Simulation summary

At the r²SCAN+rVV10 level, AgInZrTe3 (space group P21/m) shows an elastic constant (C44) of 21.0 GPa, an elastic constant (C55) of 15.7 GPa, an elastic constant (C66) of 31.1 GPa, an elastic constant (C15) of -1.6 GPa, an elastic constant (C25) of 2.3 GPa and an elastic constant (C35) of 8.3 GPa.

According to r²SCAN+U, NiRhF4 (space group P-1) has an elastic constant (C45) of -12.0 GPa, an elastic constant (C46) of -6.8 GPa and an elastic constant (C56) of -14.7 GPa.